Simulation summary

Compound  Symmetry  System  Theory  Ionization energy [eV]
Rb2SrSn2Se4  #12  (010) slab, 8.4 Å thick layer  r²SCAN+D3(BJ)-ATM  4.15
Na2PdH6  Fm-3m  (111) surface, 8.3 Å film  DFT (PBEsol)  5.63